When the reaction Mo((CH3)3CN)2(N(CH3)2)2* → Mo(CH3C(CH2)(CH3)N)((CH3)3CN)(N(CH3)2)2* + H* on Mo(110) precovered with 11.4 Si per nm² (A = 1.75 nm²) is calculated with harmonic transition-state theory on optB88-vdW//rev-vdW-DF2 (remark: the same calculation in rev-vdW-DF2 missed its lab check on clean surfaces' barriers; the surface itself rearranges; may be too fast, as any rise to the separated fragments isn't counted), the log10 of the forward rate constant in s⁻¹ (200 °C) is -2.0, the log10 of the forward rate constant in s⁻¹ (300 °C) is 0.6 and the log10 of the forward rate constant in s⁻¹ (400 °C) is 2.4.

We ran harmonic transition-state theory on r2SCAN+rVV10//rev-vdW-DF2 on the dissociation of adsorbed RuO3 into adsorbed RuO2 and O on CO-precovered Ru(0001) (7.9 CO per nm²) (A = 1.02 nm²) (remark: the same calculation in rev-vdW-DF2 missed its lab check on clean surfaces' barriers) and found that its log10 of the forward rate constant in s⁻¹ (200 °C) is 12.4, its log10 of the forward rate constant in s⁻¹ (300 °C) is 12.6, its log10 of the forward rate constant in s⁻¹ (400 °C) is 12.8 and its log10 of the backward rate constant in s⁻¹ (300 °C, per site at unit coverages) is 4.4.